Calculated properties

1. LiCdTi2Al2Ga2 in Fmm2: r²SCAN crystal density 5.308 g cm⁻³, average nearest-neighbor distance ⟨dNN⟩ 2.768 Å, lattice parameter a 7.803 Å, lattice constant b 8.113 Å, unit-cell edge length c 16.15 Å, mean bond length at the Cd site for 12-fold coordination 2.842 Å